Calculated properties

The (11-20) surface of GeSi2C2Sn (P3m1) (7.0 Å film) was studied in DFT (r2SCAN), where its work function equals 4.90 eV.

a (11-20)-oriented WSiC2 surface (R3m, rhombohedral) (9.3-Å-thick slab) was studied in DFT-PBEsol, where its work function equals 4.73 eV.

Within DFT-PBE, the (001) surface of CdO (Fm-3m) (11.9 Å film) is found to have a work function of 5.00 eV.

Within RPBE, a 2D sheet of SnTiS4 (P2/m, monoclinic) (2-layer stack) (remark: doubtful) is found to have a work function of 6.14 eV.

Within DFT-PBEsol, the (100) surface of PtCu2 (C2/m) (15.8 Å film) is found to have a work function of 5.02 eV.

Within DFT-PBEsol, a (1 0 0)-oriented Ag3Li surface (I4/mmm, tetragonal) (8.0-Å-thick slab) is found to have a work function of 3.89 eV.

The (100) surface of MoRuAl4 (Cmmm) (6.8 Å film) was studied in DFT-PBE, where its work function equals 4.36 eV.

Within DFT (LDA), a 2D sheet of GaCCl (P-3m1, trigonal) (2-layer stack) is found to have a work function of 6.17 eV.

Within optB88-vdW, substitutional Mg on the P site (Mg_{P}) (4-fold site) in a sheet of PTaC2 (1 in every 8 substituted) (remark: doubtful) is found to have a work function of 5.67 eV.

A 2D sheet of Sn3H (fluorine replacing the outermost hydrogen) was studied in MS2, where its work function equals 6.98 eV.

Measurements on In (tetragonal, In type, I4/mmm) find a work function of 4.08 eV. a (1 1 1)-oriented bcc In surface (8.8-Å-thick slab) was studied in DFT-PBE, where its work function equals 3.84 eV.

Within DFT (LDA), a (10-10)-oriented MoTaN2 surface (P-3m1, trigonal) (4.9-Å-thick slab) is found to have a work function of 4.93 eV.